DFT results

Cs2AgBiBr6 (space group Fm-3m) by r²SCAN+rVV10 → interband spacing to the next-higher band at the electron band edge 2.31 eV, smallest separation ΔE_min to the next band for near-edge hole states 0.60 eV, smallest principal effective mass of holes 0.41 m_e, hole effective mass in the heaviest direction 0.41 m_e, energy separation between the VBM and the opposite-spin valence band edge 0.00 eV, splitting between the top two valence bands at the VBM 0.70 eV